Computed values

| Formula | Space group | Method | Result |
|---|---|---|---|
| LaY2Cu3O6 | C2/m, #12 | r²SCAN | density 5.155 g/cm^3; mean distance to the closest neighbouring atom 1.937 Å; unit cell dimension a 6.296 Å; unit-cell parameter b 10.91 Å; c-axis lattice parameter 6.035 Å; lattice parameter β (conventional cell) 110.3 ° |
| Lu3InS | Pm-3m, #221 | r²SCAN | density 8.994 g/cm^3; mean distance to the closest neighbouring atom 2.700 Å; unit cell dimension a 4.987 Å; mean bond length between the Lu site and its 2 nearest neighbours 2.493 Å |
| BeMg3SeTe3 | Cm, #8 | r²SCAN | density 3.902 g/cm^3; mean distance to the closest neighbouring atom 2.542 Å; unit cell dimension a 15.88 Å; unit-cell parameter b 4.335 Å; c-axis lattice parameter 7.568 Å; lattice parameter β (conventional cell) 117.3 ° |
| Ti3W2Ru | P4/mmm, #123 | r²SCAN | density 11.03 g/cm^3; mean distance to the closest neighbouring atom 2.694 Å; unit cell dimension a 3.102 Å; c-axis lattice parameter 9.585 Å; mean bond length between the Ti site and its 8 nearest neighbours 2.714 Å |
| HfZr2S6 | P-31m, #162 | r2SCAN+D3(BJ) | density 4.516 g/cm^3; mean distance to the closest neighbouring atom 2.546 Å; unit cell dimension a 6.334 Å; c-axis lattice parameter 5.855 Å; mean bond length between the Zr site and its 6 nearest neighbours 2.563 Å |
| BeCd3SeTe3 | Amm2, #38 | r²SCAN | density 5.548 g/cm^3; mean distance to the closest neighbouring atom 2.565 Å; unit cell dimension a 4.377 Å; unit-cell parameter b 8.808 Å; c-axis lattice parameter 12.54 Å; average distance between Cd and its 4 nearest neighbours 2.763 Å |
| Ga3BP3Sb | Amm2 | HSE06 | density 4.563 g/cm^3; mean distance to the closest neighbouring atom 2.207 Å; unit cell dimension a 3.821 Å; unit-cell parameter b 7.608 Å; c-axis lattice parameter 10.88 Å; average distance between Ga and its 4 nearest neighbours 2.402 Å |
| SrLaNi2N2 | P-4m2, #115 | r²SCAN | density 6.200 g/cm^3; mean distance to the closest neighbouring atom 2.089 Å; unit cell dimension a 3.655 Å; c-axis lattice parameter 7.459 Å; mean bond length between the Ni site and its 2 nearest neighbours 1.827 Å |
| Mg4Te5O3 | R3, #146 | r²SCAN | density 5.298 g/cm^3; mean distance to the closest neighbouring atom 2.225 Å; unit cell dimension a 8.812 Å; c-axis lattice parameter 10.95 Å; average distance from O to the nearest atom 2.108 Å; average distance from Te to the nearest atom 2.381 Å |
| Cu3PTe4 | P-43m, #215 | r²SCAN | density 5.910 g/cm^3; mean distance to the closest neighbouring atom 2.547 Å; unit cell dimension a 5.903 Å; mean bond length between the Te site and its 4 nearest neighbours 2.556 Å |
| MgZnCdSeTe2 | C2, #5 | r²SCAN | density 4.943 g/cm^3; mean distance to the closest neighbouring atom 2.622 Å; unit cell dimension a 6.264 Å; unit-cell parameter b 18.44 Å; c-axis lattice parameter 6.239 Å; lattice parameter β (conventional cell) 90.21 ° |
| Pb3ZnS3Te | R3m | HSE06 | density 6.474 g/cm^3; mean distance to the closest neighbouring atom 2.532 Å; unit cell dimension a 9.700 Å; c-axis lattice parameter 8.600 Å; mean bond length between the Pb site and its 4 nearest neighbours 2.951 Å |
| Ag2HgSnSe3S | Cm, #8 | r²SCAN | density 6.130 g/cm^3; mean distance to the closest neighbouring atom 2.528 Å; unit cell dimension a 8.377 Å; unit-cell parameter b 8.485 Å; c-axis lattice parameter 7.409 Å; lattice parameter β (conventional cell) 124.2 ° |
| Ti2Ni5Pd | I4/mmm, #139 | r²SCAN | density 8.564 g/cm^3; mean distance to the closest neighbouring atom 2.567 Å; unit cell dimension a 5.155 Å; c-axis lattice parameter 7.231 Å; average distance between Ni and its 12 nearest neighbours 2.571 Å; average distance between Pd and its 12 nearest neighbours 2.571 Å |
| VPdGeSi | Pmn21 | r²SCAN | density 7.295 g/cm^3; mean distance to the closest neighbouring atom 2.498 Å; unit cell dimension a 2.931 Å; unit-cell parameter b 5.957 Å; c-axis lattice parameter 6.728 Å; mean bond length between the V site and its 10 nearest neighbours 2.710 Å |
| RhGa2In | I-4m2, #119 | r²SCAN | density 8.997 g/cm^3; mean distance to the closest neighbouring atom 2.856 Å; unit cell dimension a 4.042 Å; c-axis lattice parameter 8.072 Å; mean bond length between the Ga site and its 12 nearest neighbours 2.856 Å |